amorphous HfO2 with 6.7 OH per nm², Si atom (in CH3Cl2Si; bonded to C and 2 Cl, and to O of the surface) of reacted SiMeCl3 (split into CH3Cl2Si (on O) and Cl (on Hf)), coverage 0.84 per nm²; r²SCAN ΔSCF on r²SCAN+rVV10 geometries (remark: its lab check passed, but had no case like this; one small patch, and a learned potential made the glass; other products may be lower); BE(Si 2p3/2) relative to E_vac of the surface prior to adsorption (single-line experimental calibration): 107.28 eV
Si0.5Ge0.5(100)(2×1) surface with one chlorine atom bonded to each end of every dimer, surface Si atom (bonded to 2 Si and Ge, and to O of the adsorbate; 3.4 Å below the adsorbate-free surface's top heavy atom) beside reacted O2 (split into 2 × O (on Si)), adsorbate coverage of 0.82 per nm²; PBEsol ΔSCF on r²SCAN+rVV10 geometries (remark: one random arrangement of the alloy; other products may be lower); BE(Si 2p3/2) relative to E_vac of the surface prior to adsorption (single-line experimental calibration): 105.98 eV; Si 2p3/2 chemical shift referenced to the substrate's own Si 2p3/2 line: 0.61 eV
F-terminated Si(100)-(2×1) (one F per dimer atom), surface Si atom (bonded to 3 Si, and to N of the adsorbate; 1.4 Å below the adsorbate-free surface's top heavy atom) beside reacted Sn(NMe2)4 (split into C6H18FN3Sn (with F from the slab, with no bond to the surface) and C2H6N (on Si)), adsorbate coverage of 0.85 per nm²; r²SCAN ΔSCF on r²SCAN+rVV10 geometries (remark: its lab check passed, but had no case like this; other products may be lower); BE(Si 2p3/2) relative to E_vac of the surface prior to adsorption (single-line experimental calibration): 105.98 eV; Si 2p3/2 chemical shift referenced to the substrate's own Si 2p3/2 line: 0.43 eV; initial-state Si 2p3/2 chemical shift referenced to the substrate signal: 0.09 eV; screening component of the substrate-referenced silicon 2p3/2 binding-energy shift: 0.34 eV
bare β-Si3N4(0001), surface Si atom (bonded to 3 N, and to C of the adsorbate; 0.2 Å below the adsorbate-free surface's top heavy atom) beside reacted SiMe3(NHSiMe3) (split into C5H16NSi2 (on N and Si) and CH3 (on Si)), coverage 0.67 per nm²; r²SCAN ΔSCF on r²SCAN+rVV10 geometries (remark: its lab check passed, but had no case like this; the surface is metastable, as it has a lower form; other products may be lower); BE(Si 2p3/2) relative to E_vac of the surface prior to adsorption (single-line experimental calibration): 106.98 eV; Si 2p3/2 chemical shift referenced to the substrate's own Si 2p3/2 line: 0.17 eV; initial-state Si 2p3/2 chemical shift referenced to the substrate signal: 0.12 eV; screening component of the substrate-referenced silicon 2p3/2 binding-energy shift: 0.05 eV